According to mTASK, Pb replacing Mg in rhombohedral BaCa2Mg2Sn2 (R-3m, rhombohedral) (sublattice concentration 1/8) has a density of states within about 0.4 eV of the Fermi energy of 0.141 states/eV per atom.

According to DFT (PBEsol), a neutral vacancy on the Si sublattice (site 6 of 6) in monoclinic ordered Sn0.1Ge0.3Si0.6 (Cm, monoclinic) (30-atom supercell) (remark: doubtful: the moment doesn't fit the electron count, so bands are partly filled on this k-mesh) has a total magnetization of the cell of 0.666 μB and a maximum atom-resolved spin moment of 0.081 μB.

According to PET-OMat-S (machine-learned potential), Sr3CaAu2P2 (Cm) has a transverse sound velocity vt of the polycrystalline aggregate of 1.762 km s⁻¹ and an elastic-constant Debye temperature TD of 186.0 K.

At the GAM level, the (010) surface plane of monoclinic Ga2Ti2O7 (P21/c, monoclinic) (14.7-Å-thick slab) shows an IP of 7.20 eV.

At the DFT (PBEsol) level, the (110) surface of MgZrZn2 (Fm-3m) (16.1 Å film) shows a surface energy γ of 1.34 J/m^2.

According to HISS, the (10-10) surface plane of hexagonal HfAu2Al (P63/mmc, hexagonal) (7.6-Å-thick slab) (remark: doubtful: it includes the strain energy of another functional's geometry) has a surface energy γ of 1.87 J/m^2.

At the HSE06 hybrid DFT level, a neutral Si-on-Ge antisite in SiGe (P4122) (64-atom cell, Si-rich) (remark: doubtful: it includes the strain energy of another functional's geometry) shows a defect formation energy of 0.01 eV.

According to r2SCAN meta-GGA, the (100) surface plane of tetragonal CuGa2AsTe2 (I-4m2, tetragonal) (6.2-Å-thick slab) has an average nearest-neighbour interatomic distance of 2.512 Å, a distance between the top and bottom atomic planes of the slab of 4.814 Å and a separation of the closest pair of atoms of 2.431 Å.

According to r2SCAN meta-GGA, neutral interstitial O in orthorhombic Ta5WMo6 (Immm, orthorhombic) (24-atom supercell) has a density of states within about 0.4 eV of the Fermi energy of 0.516 states/eV per atom.

At the HSE06 hybrid DFT level, neutral Mo on the Se site in a sheet of ordered MoSe0.5Te1.5 (36-atom cell, chemical potentials of the pure elements) (remark: doubtful: it includes the strain energy of another functional's geometry) shows a defect formation energy of 4.85 eV.

At the DFT (PBEsol) level, tetragonal RuO2 (P42/mnm, tetragonal) shows a density of states within about 0.4 eV of the Fermi energy of 0.690 states/eV per atom.

At the DFT (PBEsol) level, the (010) surface of Nb3As2P (Imm2) (10.2 Å film) shows a density of states within about 0.2 eV of the Fermi energy of 0.611 states/eV per atom.

According to DFT-LDA, Pt replacing Au (next to 8 Au and 4 Cu) in tetragonal Au4Cu (I4/mmm, tetragonal) (sublattice concentration 1/20) (remark: doubtful: the k-mesh, or the interpolation on it, may be too coarse) has a density of states within about 0.4 eV of the Fermi energy of 0.260 states/eV per atom.

According to HSE06 hybrid DFT, Nb replacing vanadium in tetragonal zircon BiVO4 (I41/amd, tetragonal) (sublattice concentration 1/6) has a calculated largest Eg near the Fermi energy of 3.468 eV and a calculated E_LUMO − E_HOMO of 3.468 eV.

At the MACE-MPA-0+D3(BJ) (machine-learned potential) level, a sheet of monoclinic ordered MoSSe0.5Te0.5 (Cm, monoclinic) (number of layers: 2) shows a cleavage energy of 0.55 J/m^2.

At the r2SCAN+SOC level, the (101) surface plane of tetragonal MgAu5Cu4 (P4/mmm, tetragonal) (12.4-Å-thick slab) (remark: doubtful: it includes the strain energy of another functional's geometry) shows a surface energy γ of 1.38 J/m^2.